First-principles data

- V3InC2 in P63/mmc: LDA D(E) averaged from about 0.4 eV below to about 0.4 eV above E_F 0.655 states/eV per atom
- MgPd2Zr, (110)-oriented film, about 9 Å thick, with Zn for the outermost Mg: HSE06 calculated electronic band gap 0.00 eV
- Ag2Pt3 in P1, no. 1, neutral point defect V_Ag (site 2 of 4), 30-atom cell, Pt-rich: PBEsol defect formation enthalpy ΔH_f 1.29 eV
- ordered Ge0.8Si0.2 in Cm, no. 8, point defect B_Si (site 2 of 2), 1 in 6: PET-MAD-S 1.6+D3(BJ) (machine-learned potential) energy of substitution 0.54 eV
- Mg3IrAu2 in P4/mmm, (110) surface, 4.4 Å film: r²SCAN+SOC D(E) averaged from about 0.2 eV below to about 0.2 eV above E_F 0.533 states/eV per atom
- TiV4W in F-43m, Cr substituting for W, 1 in 4: LAK D(E) averaged from about 0.4 eV below to about 0.4 eV above E_F 1.474 states/eV per atom
- Mg5TiIr6, (001) film, about 13 Å thick ({110} on the underlying cubic axes), with In for the outermost Mg: HSE12s E_vac − E_F 4.21 eV
- ordered Ta0.125Nb0.875P in Cmm2, no. 35, neutral point defect Ta_Nb (site 3 of 4), 32-atom cell: r²SCAN-L D(E) averaged from about 0.4 eV below to about 0.4 eV above E_F 0.252 states/eV per atom